Computed values

r2SCAN run on K2PdTe2 (Immm) finished: electronic permittivity by r2SCAN = 6.79
r2SCAN+D4 run on α-glycine (C2H5O2N) finished: density = 1.68 g/cm³, energy above competing phases = 94 meV/atom
a symmetry test for polarity (on r2SCAN+rVV10's structure) run on NbI2Cl3 (P-1) finished: ideal switching field = 0.0 MV/cm
r2SCAN+rVV10 run on KLiCdO2 (P21/c) finished: density = 4.41 g/cm³, energy above competing phases = 27 meV/atom, cohesive energy = 3.42 eV/atom